Computed values

## α-ditantalum carbide (P3̄m1)
r2SCAN, for its lowest face results
surface formation energy per unit area: 2.68 J/m2
workfunction ϕ: 4.46 eV

## Al8 Ni5 Pt5 Ti1 Zn1 (I4̄), (120) facet
r2SCAN results
adsorption energy of the undissociated CH₄ molecule with the r²SCAN meta-GGA: -0.29 eV

## Hg1 In15 O24 (P2/c), (111̄) facet, on: anion
r2SCAN results
H adsorption energy at an anion site: -2.80 eV

## Al9 Ir3 Y2 (Cmcm), (110) facet
r2SCAN results
E_vac − EF: 4.42 eV

## Cs1 Cu1 S4 (P2₁2₁2₁)
HSEsol results
total magnetic moment per atom: 0.00 μ_B/atom

## In1 Ni1 Pt2 Sb2 (P6₃/mmc), (101̄0) facet
r2SCAN results
ΔE_H* (r2SCAN): -0.52 eV
ΔE_S* (r2SCAN): -0.38 eV
r2SCAN-calculated ΔΔE_ads(H − S): -0.15 eV

## Fe1 Pt8 (I4/mmm)
r2SCAN results
maximum on-site magnetic moment: 3.58 μ_B
saturation magnetic polarisation Js: 0.51 T
absolute value of the spin polarization at EF: 4 %
energetic preference for ferromagnetism over the lowest-lying alternative ordering: 44 meV per magnetic atom

## Mo4Al3B4 (Immm)
r2SCAN results
calculated density: 6.71 g/cc
energy above the lowest-energy combination of other phases: 103 meV per atom
cohesive energy Ec: 5.66 eV per atom
density of states at the Fermi level: 0.30 per eV per atom

## Ag4 Ti5 (P4/nmm)
r2SCAN results
elastic shear modulus: 46 GPa
Young's modulus (Y): 121 GPa

## Ti9C8 (R-3)
r2SCAN results
calculated density: 4.77 g/cc
energy above the lowest-energy combination of other phases: -6 meV per atom
cohesive energy Ec: 7.05 eV per atom
density of states at the Fermi level: 0.20 per eV per atom

## As1 B6 P5 (C222)
r2SCAN results
total magnetic moment per atom: 0.00 μ_B/atom

## Au6 Cu1 Pt1 (Fm3̄m)
r2SCAN results
bulk modulus B0: 167 GPa